{"formula": "amorphous SiO2 with 4.1 OH per nm²", "case": "reaction Ru(chd)(CO)3 → Ru(chd)(CO)2* + CO (Ru(chd)(CO)3 = tricarbonyl(1,3-cyclohexadiene)ruthenium) at a full inhibitor layer of butylphosphonic acid (bound by BuPO3H2 + OH* → PC4H10O3* + H2O; 3.4 per nm²), 1.45 nm² cell, gas at 10 Pa", "xc": "transition-state theory on rev-vdW-DF2//r²SCAN+rVV10", "remark": "not checked against measurements; from a constrained structure, not a true saddle; one patch of a glass that a learned potential made; the final products' energy is unknown; the slab has a lower form; with estimated vibrations", "log10 of net reaction events per site per second at 150 °C, disregarding competing reactions": -45.1, "log10 of net reaction events per site per second at 250 °C, disregarding competing reactions": -36.6, "log10 of net reaction events per site per second at 350 °C, disregarding competing reactions": -30.7}
{"formula": "amorphous Si3N4 with 4.3 NH2 and 4.3 NH per nm²", "case": "reaction [C2F3O2]* + Ru(EtCp)2 → EtCp* + [C2F3O2]Ru(EtCp) (Ru(EtCp)2 = bis(ethylcyclopentadienyl)ruthenium) at a full inhibitor layer of CF3COOH (bound by CF3COOH + NH2* → C2O2F3* + NH3; 3.4 per nm²), less one molecule per cell,, 1.16 nm² cell, gas at 10 Pa", "xc": "transition-state theory on rev-vdW-DF2//r²SCAN+rVV10", "remark": "not checked against measurements; from a constrained structure, not a true saddle; its edge-sharing tetrahedra may be unusually reactive; one patch of a glass that a learned potential made; the final products' energy is unknown; the slab has a lower form; with estimated vibrations", "log10 of net reaction events per site per second at 150 °C, disregarding competing reactions": -51.6, "log10 of net reaction events per site per second at 250 °C, disregarding competing reactions": -42.0, "log10 of net reaction events per site per second at 350 °C, disregarding competing reactions": -35.5}
{"formula": "amorphous HfO₂ surface with an OH density of 6.7 nm⁻²", "case": "reaction [C4H9O3P]H* + HfCl4 → [C4H9O3P]HfCl3* + HCl at a full inhibitor layer of butylphosphonic acid (bound by BuPO3H2 + OH* → PC4H10O3* + H2O; 3.3 per nm²), less one molecule per cell,, 1.19 nm² cell, gas at 10 Pa", "xc": "transition-state theory on optB88-vdW//r²SCAN+rVV10", "remark": "not checked against measurements; one patch of a glass that a learned potential made; the reference layer relaxed to a lower form; with estimated vibrations", "log10 of net reaction events per site per second at 150 °C, disregarding competing reactions": 2.1, "log10 of net reaction events per site per second at 250 °C, disregarding competing reactions": 3.9, "log10 of net reaction events per site per second at 350 °C, disregarding competing reactions": 4.1}
{"formula": "bare Ru(0001) slab", "case": "reaction [C5H14NSi]* + Hf(MeCp)2Me(OMe) → Me* + [C5H14NSi]Hf(MeCp)2(OMe)* (Hf(MeCp)2Me(OMe) = methoxo(methyl)bis(methylcyclopentadienyl)hafnium) at a full inhibitor layer of (dimethylamino)trimethylsilane (bound by SiMe3(NMe2) → SiC5H14N* + ½ H2; 1.9 per nm²), 1.57 nm² cell, gas at 10 Pa", "xc": "transition-state theory on optB88-vdW//r²SCAN+rVV10", "remark": "not checked against measurements; from a constrained structure, not a true saddle; the product can fall back, so it assumes a further step that takes 1 s; with estimated vibrations", "log10 of net reaction events per site per second at 150 °C, disregarding competing reactions": -21.9, "log10 of net reaction events per site per second at 250 °C, disregarding competing reactions": -18.6, "log10 of net reaction events per site per second at 350 °C, disregarding competing reactions": -17.2}